[PET-OMat-S (machine-learned potential)] 4H-silicon carbide (P63mc), (10-10) facet, 10.7 Å slab, dangling bonds saturated with H: surface energy γ relative to the bulk crystal and gas-phase H2 = -0.170 J/m2